Calculated properties

DFT-PBE predicts that lanthanum yttrium sulfide (P3m1, no. 156) (+2.4% [0001] uniaxial strain) has a strain energy per atom of 1.511 meV/atom and a σ (uniaxial, tension positive) of 0.835 GPa. DFT-PBE predicts that a sheet of Pt3TeSSe4 (+1.6% uniaxial strain along a shortest lattice vector) has a strain energy per atom of 1.928 meV/atom and an in-plane uniaxial stress (+ tensile, − compressive) of 1.038 N/m. MACE-MPA-0 (machine-learned potential) predicts that ordered Ta$_{0.25}$Nb$_{0.75}$N (Imm2, no. 44) ((001) in-plane biaxial strain of -1.2%) has a strain energy per atom of 6.514 meV/atom and a ⟨σ$_∥$⟩ (tension positive) of -8.067 GPa. PET-OMAD-S (machine-learned potential) predicts that TiW (Cmmm, no. 65) ((010) in-plane biaxial strain of +3%) has a strain energy per atom of 15.87 meV/atom and a ⟨σ$_∥$⟩ (tension positive) of 5.142 GPa. Stillinger-Weber (force field) predicts that Hg3SSeTe (P3m1) (-0.8% biaxial strain in the (0001) plane) has a strain energy per atom of 0.846 meV/atom and a ⟨σ$_∥$⟩ (tension positive) of -0.596 GPa. EAM (force field) gives FeCoNi (P2/m, no. 10) (-1.6% [001] uniaxial strain) a strain energy per atom of 2.355 meV/atom and a σ (uniaxial, tension positive) of -4.307 GPa. MACE-MPA-0 (machine-learned potential) gives Pd$_3$NiGe$_2$Si$_2$ (Pm, no. 6) ((001) in-plane biaxial strain of +2%) a strain energy per atom of 6.143 meV/atom and a ⟨σ$_∥$⟩ (tension positive) of 3.212 GPa. GFN1-xTB (tight binding) gives wurtzite GaAs (P63mc) (+1.2% uniaxial strain along [11-20]) a strain energy per atom of 0.821 meV/atom and a σ (uniaxial, tension positive) of 0.929 GPa. MACE-MPA-0 (machine-learned potential) predicts that tetragonal dimolybdenum boride (I4/mcm, no. 140) ((001) in-plane biaxial strain of -1%) has a strain energy per atom of 3.907 meV/atom and a ⟨σ$_∥$⟩ (tension positive) of -5.267 GPa. non-SCC DFTB (tight binding) gives orthorhombic tridymite (silicon(IV) oxide) (C222$_1$, no. 20) (-2% [001] uniaxial strain) a strain energy per atom of 0.717 meV/atom and a σ (uniaxial, tension positive) of -0.894 GPa. PBE+D3(BJ) predicts that 2H-SnS2 (P-3m1) (-3% uniaxial strain along [11-20]) has a strain energy per atom of 7.805 meV/atom and a σ (uniaxial, tension positive) of -3.797 GPa. PET-OMat-S (machine-learned potential) gives Ba$_4$HfZrTi$_2$O$_{12}$ (I4/mmm, no. 139) (biaxially strained by +1% in the (001) plane, cell otherwise fixed) a strain energy per atom of 3.243 meV/atom and a ⟨σ$_∥$⟩ (tension positive) of 3.587 GPa. EAM (force field) gives CoAg$_2$Cu (R3m, no. 160) (-2% [0001] uniaxial strain) a strain energy per atom of 2.927 meV/atom and a σ (uniaxial, tension positive) of -3.242 GPa. rev-vdW-DF2 predicts that Sn2OF2 (C2/m) (+0.5% biaxial strain in the (001) plane) has a strain energy per atom of -0.090 meV/atom and a ⟨σ$_∥$⟩ (tension positive) of 0.166 GPa. PET-OMat-S (machine-learned potential) gives TiNi$_3$GeSi$_3$ (Pm, no. 6) ((001) in-plane biaxial strain of +3%) (remark: doubtful: it relaxed to a cell whose proportions differ from the given one's by over 8%) a strain energy per atom of 7.433 meV/atom and a ⟨σ$_∥$⟩ (tension positive) of 2.598 GPa. PBE+D3(BJ) predicts that In$_2$Ga$_2$SSe$_3$ (P3m1, no. 156) ((0001) in-plane biaxial strain of +1%) has a strain energy per atom of 1.408 meV/atom and a ⟨σ$_∥$⟩ (tension positive) of 0.853 GPa.